Compound, Space group, Case, Functional, Remark, Result
zinc-blende Ge0.5Si0.5, F-43m, "Sn(Ge) defect, ordered model, neutral, 1e20 defects/cm³", PBEsol (partly with r²SCAN force constants) + T-matrix and Boltzmann transport, "the same calculation in r2SCAN missed its lab check; the real, disordered material conducts heat much less well", LTC at room temperature with the defect modelled solely by its mass difference ΔM 74.1 W m⁻¹ K⁻¹; κ_lat at room temperature with the defect modeled as a pure force-constant perturbation 97.4 W m⁻¹ K⁻¹
gas-phase dissociative electron attachment e⁻ + MoOCl(OtBu) → MoO(OtBu) + Cl⁻, -, -, PBE0-D3(BJ)//ωB97X-D3(BJ), not checked against measurements, thermodynamic threshold (T = 0 K) 0.80 eV
gas-phase reaction CH3NNH → CH3NN + H, -, -, ωB97M-V//PBE0-D3(BJ), not checked against measurements, reaction enthalpy at 298 K 273.0 kJ mol⁻¹
TiAl3, I4/mmm, "interstitial C, most stable site, C next to 4 Al and 2 Ti, C taken from CH4 with release of H2", DFT-r2SCAN, not checked against measurements, dissolution energy neglecting zero-point vibrations 1.70 eV; solution energy E_sol including zero-point energy 1.15 eV
otherwise H-covered Si (001)-2×1 surface with +1.5% in-plane lattice strain, -, "reaction Cl* + H* → HCl(g) (recombinative desorption) at neighbouring atoms of two dimers in one row (Si-Cl and Si-H), 2.44 nm² cell", transition-state theory on rev-vdW-DF2//r²SCAN+rVV10, r2SCAN+rVV10 missed its lab check on barriers; a lower path may exist; the products lie above the transition state, log10[k(400 °C)/s⁻¹] -6.2; log10[k(600 °C)/s⁻¹] -1.6; log10[k(800 °C)/s⁻¹] 1.3; log10[k(1000 °C)/s⁻¹] 3.3
LaRh2Si2, I4/mmm, r2SCAN structure, r²SCAN + Boltzmann transport with a constant mean free path, "this method missed its lab check; a component's sign depends on the scattering that is assumed; the bands' parts of the mean Hall coefficient nearly cancel, so unequal scattering could change even its sign", "initial slope dρ_H/dB of the ordinary Hall resistivity for B ∥ a at 295 K (negative if electron-like) 2.98 ×10⁻¹⁰ m³/C; low-field ordinary R_H (295 K, H ∥ c) -4.42 ×10⁻¹⁰ m³/C; ordinary R_H at 295 K (low-field limit, directional average, negative if electron-like) 0.509 ×10⁻¹⁰ m³/C"
"initially bare amorphous InGaZnO4, after replacing 0.9 O per nm² by 2 Cl each", -, "reaction O(surface) + 2 HCl(g) → 2 Cl(surface) + H2O(g), 1.16 nm² cell", HSE06//r²SCAN+rVV10, not checked against measurements; one patch of a glass that a learned potential made, mean ΔE_rxn from zero up to this coverage -2.81 eV
the reaction SiH2Cl2* → SiHCl2* + H* on Ru/Si-terminated CsCl-type RuSi(110), -, -, optB88-vdW//rev-vdW-DF2, the same calculation in rev-vdW-DF2 missed its lab check; it probably has a faster way to split, forward activation barrier from the adsorbed reactant 0.28 eV; energy of the activated complex relative to the reactant in the gas phase -1.23 eV
"free-standing HfO2 slab (parent phase: polar orthorhombic Pca21, orientation: (001), cation layers: 6)", -, "polar axis c, with 1 NH3 taken up on each face per 26 Å² cell, faces named by its polarization as cut", r²SCAN+rVV10, "not checked against measurements; the film left that phase as it relaxed, and what it became depends on the search", mean bond distance of NH3 with 1 neighboring cation at the surface with positive polarization charge 2.30 Å; ⟨q_Bader⟩ for NH3 coordinated by 1 cation on the positive polar face 0.08 e; average bond length of 2-fold coordinated O at the positive polar surface 1.98 Å; mean Bader charge of 2-coordinate oxygen at the positively polarised face -1.25 e; average bond length of 4-fold coordinated O at the positive polar surface 2.20 Å; mean Bader charge of 4-coordinate oxygen at the positively polarised face -1.37 e
Langmuir–Hinshelwood step N(CH3)2* + CH3OH* → HN(CH3)2* + CH3O* on Mo(111), -, -, r²SCAN+rVV10//rev-vdW-DF2, not checked against measurements, "reaction energy relative to isolated adsorbed species, without coadsorbate interactions -0.49 eV"
two-atom system of uncharged B and Ar in free space, -, "lowest electronic state found, relative to the separate atoms", scalar-relativistic CCSD(T), not checked against measurements, interatomic potential energy U(r) at r = 0.07 Å 11575.0 eV; interatomic potential energy U(r) at r = 0.1 Å 6864.8 eV; interatomic potential energy U(r) at r = 0.125 Å 4838.9 eV; interatomic potential energy U(r) at r = 0.15 Å 3595.0 eV; interatomic potential energy U(r) at r = 0.2 Å 2192.1 eV; interatomic potential energy U(r) at r = 0.25 Å 1430.5 eV
cubic InP, F-43m, "H(i) defect, net spin 1 μB at charge 0 and 0 μB at charge -1, in a metastable form at charge 0", HISS, "one charge is never the lowest (negative U); such barriers missed their lab check, and real ones can be far lower", "classical electron capture barrier at charge 0 from the configuration coordinate diagram 0.20 eV; Marcus electron-capture barrier, q = 0 0.10 eV; ΔE_b for h⁺ capture (Marcus), initial charge state -1 0.02 eV"
CH3C(CH2)O adsorbed on Ru(0001), -, -, rev-vdW-DF2, -, Bader charge on the adsorbate (net) -0.58 e; work function change upon adsorption at one adsorbate per 1.02 nm² -0.64 eV; top harmonic vibrational frequency of the adsorbed species 3032 cm⁻¹
Cu, Fm-3m, "unsupported (111) film with a thickness of 0.41 nm, made, 2 atomic layers, 300 K, current along [1-21]", DFT-r2SCAN, not checked against measurements, ballistic conductance normalised to width 6.48 G₀/nm; specific ballistic conductance G_b/A 1.22 ×10¹⁵ S/m²; ballistic conductance per unit area relative to bulk 1.08; electrical conductivity normalized to the bulk value for the same constant relaxation time 1.08
a-In–Ga–Zn–O with cation ratio In:Ga:Zn = 2:1:2, -, "O atom (bonded to 2 In, 1 Ga and 1 Zn; 2.80 Å from the defect) at an O vacancy (charge +2; the missing O was bonded to 1 In and 2 Ga; nearest metals Ga at 2.6 Å, In at 2.7 Å, Ga at 2.8 Å, Zn at 3.3 Å and Ga at 3.3 Å)", LAK on r²SCAN geometries, such values missed their lab check; a learned potential made the glass, NQCC C_Q for ¹⁷O -2.33 MHz
H/Ge(110), -, "reaction SiH4(g) + H* → SiH3* + H2(g) (exchange with a surface group; the molecule's Si atom gives one of its own H atoms to the leaving group, and takes the surface's) at a surface Ge atom, 1.36 nm² cell", ωB97M-V//r²SCAN+rVV10, not checked against measurements; a lower path may exist, activation energy from the adsorbed state 2.48 eV; E_TS − E(separated reactants) 2.32 eV; reverse barrier height with respect to the products in their adsorbed state 2.55 eV; effective energy barrier including the desorption step (largest climb from any state to any later state) 2.48 eV